formula	symmetry	case	method	remark	result	expt.
AlB2As3	I-4m2	pressure: 2.5 GPa	DFT-r2SCAN	-	relative volume change -2.137 %	-
Ga3Co4Mn	R-3m	(0001) biaxial strain, ε_∥ = -3.6%, ε_⊥ = 0	r2SCAN+rVV10	-	electronic DOS in a window of about ±0.2 eV centered on the Fermi energy 0.491 states/eV per atom; near-E_F spin polarization 38.93 %; highest spin magnetic moment among all atomic sites 3.145 μ_B; strain energy 49.08 meV per atom; average in-plane stress (σ_xx + σ_yy)/2 (tensile > 0) -20.70 GPa	-
Lu3Si2N3O4	I-4m2	-	DFT-HSE06	-	volume 10.1 A^3/atom	-
In2SnS	I-42d	+0.75% uniaxial strain along [110]	DFT-PBEsol	-	volume 30.6 A^3/atom	-
AlMo	Fd-3m	-	DFT (LDA)	doubtful	mean carrier speed at the Fermi energy 5.253 10⁵ m/s	-
GaCuPtIr	F-43m	-	DFT-PBEsol	-	c44 116.4 GPa; isotropically averaged Drude plasma energy 5.616 eV; orientation-averaged ρλ product 11.91 10⁻¹⁶ Ω m²; Poisson's ratio from the Hill-averaged bulk and shear moduli 0.366; polycrystalline P-wave velocity 4.550 km/s; polycrystalline shear wave velocity 2.091 km/s	-
β-cristobalite-type GeO2	I-42d	-	r2SCAN0	-	theoretical E_g 6.96 eV	GeO2 (rutile, P42/mnm): band gap 4.6 eV
MgPt4Ba	F-43m	-	DFT-HSE06	-	Poisson's ratio from the Hill-averaged bulk and shear moduli 0.381; polycrystalline P-wave velocity 3.649 km/s; polycrystalline shear wave velocity 1.602 km/s; Θ_D (elastic) 201.0 K	-